Relaxed structures from a DFT study of the gas-phase protolysis Rh(EtCp)(CO)2 + PH3 → Rh(PH2)(CO)2 + EtCpH; EtCpH: 1-ethylcyclopentadiene

They can include metastable forms and fragments. Learned potentials proposed many of the starting structures.

The products' complex (9 C, 12 H, 2 O, 1 P and 1 Rh atoms, singlet), relaxed in ωB97X-D3(BJ):
25
pbc="F F F"
Rh 0.689 0.872 -0.627
C -2.2 -1.492 0.017
H -2.909 -2.308 -0.19
H -2.348 -0.71 -0.743
H -2.462 -1.053 0.992
C -0.761 -2.004 0.002
H -0.667 -2.853 0.705
H -0.518 -2.403 -0.998
C 0.272 -0.976 0.385
C 0.332 -0.327 1.768
H 0.639 -1.029 2.57
C 1.399 0.696 1.394
H 1.68 1.539 2.027
C 2.335 0.05 0.505
H 3.364 0.347 0.303
C 1.629 -1.004 -0.129
H 2.019 -1.672 -0.898
C -0.098 0.485 -2.331
O -0.65 0.232 -3.294
C 1.448 2.565 -1.184
O 1.838 3.603 -1.438
P -1.325 1.972 0.151
H -0.968 3.339 -0.007
H -2.118 1.984 -1.03
H -0.617 0.146 2.051
